a Ga vacancy holding 2 added H near the Al$_2$O$_3$-on-GaN(0001) interface (d = 3.4 Å into GaN, interface 1: Ga-polar GaN(0001)/Al$_2$O$_3$) was studied in r2SCAN meta-GGA (remark: one site in one model; includes a wider rearrangement of the stack; the same calculation in HSE06 missed its lab check), where its transition level above valence band of GaN (+3/+2) equals 0.43 eV and its transition level above valence band of GaN (+2/-1) equals 0.61 eV.